When a neutral C interstitial in ZrNbC2 in R-3m (28-atom cell) is calculated with r2SCAN (remark: doubtful: the result may have an error that comes from the set-up or the analysis), the largest atomic shift in the host crystal is 1.447 angstrom.
When a neutral H interstitial in Mo4SSe7 in P3m1 (36-atom cell) is calculated with r²SCAN+rVV10, the largest atomic shift in the host crystal is 0.051 angstrom.
We ran PBEsol on the point defect Li_i (q = 0) in PbBi2TiO6 in R3, no. 146 (supercell of 30 atoms) and found that its largest atomic shift in the host crystal is 0.586 angstrom.
We ran r2SCAN on the point defect H_i (q = 0) in B27-TiB (supercell of 32 atoms) and found that its largest atomic shift in the host crystal is 0.044 angstrom.
We ran PBE on a neutral Ti interstitial in TiSiC2 in R3m (28-atom cell) and found that its largest atomic shift in the host crystal is 0.878 angstrom.
When the point defect S_i (q = 0) in NiGaS2Br2 in Pmm2, no. 25 (supercell of 24 atoms) is calculated with rVV10, the largest atomic shift in the host crystal is 1.168 angstrom.
When the point defect C_i (q = 0) in Co23B6 in Fm-3m, no. 225 (supercell of 29 atoms) is calculated with PBE, the largest atomic shift in the host crystal is 0.433 angstrom.
When a neutral Al interstitial in AlSb in F-43m (54-atom cell) is calculated with PBEsol, the largest atomic shift in the host crystal is 0.075 angstrom.
We ran PBEsol on the point defect Ga_i (q = 0) in GaAl2As3 in I-4m2, no. 119 (supercell of 30 atoms) and found that its largest atomic shift in the host crystal is 0.165 angstrom.
When a neutral N interstitial in tetragonal WSi2 in I4/mmm (27-atom cell) is calculated with PBEsol, the largest atomic shift in the host crystal is 0.220 angstrom.
When the point defect Al_i (q = 0) in Ga2AlAs2Sb in P3m1, no. 156 (supercell of 24 atoms) is calculated with PBE, the largest atomic shift in the host crystal is 2.514 angstrom.
When the point defect Si_i (q = 0) in SnPbSi2Ge4 in I-4, no. 82 (supercell of 32 atoms) is calculated with PBE, the largest atomic shift in the host crystal is 0.144 angstrom.
We ran PBE+D3(BJ) on the point defect Se_i (q = 0) in BiSbSeTe2 in P1, no. 1 (supercell of 30 atoms) and found that its largest atomic shift in the host crystal is 0.811 angstrom.
We ran PBEsol on a neutral Li interstitial in Fe2O3 in R-3c (40-atom cell) and found that its largest atomic shift in the host crystal is 0.161 angstrom.
When the point defect Ga_i (q = 0) in In2GaN3 in P3m1, no. 156 (supercell of 36 atoms) is calculated with PBE, the largest atomic shift in the host crystal is 1.323 angstrom.
We ran r2SCAN on the point defect W_Ta (q = 0) (next to 4 Mo, 6 Ta and 4 W) in Ta3WMo2 in Amm2, no. 38 (supercell of 24 atoms) and found that its largest atomic shift in the host crystal is 0.030 angstrom.